compound & symmetry & system & theory & remark & result \\
\hline
rhombohedral Hf$_{2}$V$_{3}$Ni & R$\bar{3}$m, #166 & - & r2SCAN & - & lowest ω$_{opt}$(Γ) (< 0 if imaginary) 122.9 cm-1 \\
tetragonal NbCu$_{2}$Al$_{3}$ & P4/mmm, #123 & - & HSE06 & - & electronic density of states near the Fermi level (within about 0.2 eV) 0.296 states/eV per atom \\
tetragonal TiSnO$_{4}$ & I$\bar{4}$m2, #119 & (001) plane strained biaxially by +4.5%, remaining dimensions unchanged & LDA & - & E$_{strained}$ − E$_{unstrained}$ 58.72 meV atom⁻¹; average in-plane normal stress (+ tensile, − compressive) 15.32 GPa \\
rhombohedral SnGeSi$_{3}$ & R3m, #160 & - & HSE06 & - & theoretical bandgap energy 0.31 eV \\
cubic Li$_{3}$VTe$_{4}$ & P$\bar{4}$3m, #215 & - & PBEsol & - & average electron effective mass 1.65 m_0 \\
monoclinic barium metaniobate & C2/m, #12 & - & PBEsol & - & lowest ω$_{opt}$(Γ) (< 0 if imaginary) 84.74 cm-1; mean electronic dielectric constant ε$_{∞}$ 4.234; orientationally averaged refractive index in the long-wavelength limit 2.058 \\
monoclinic Na$_{2}$Cu$_{2}$ZrO$_{4}$ & C2/m, #12 & - & PBEsol & doubtful & directionally averaged hole effective mass (harmonic mean) 2.443 m_0 \\
orthorhombic ZnSiPBi & I2$_{1}$2$_{1}$2$_{1}$, #24 & - & r2SCAN & doubtful: the gap is so narrow that the bands may be inverted & directionally averaged hole effective mass (harmonic mean) 0.082 m_0 \\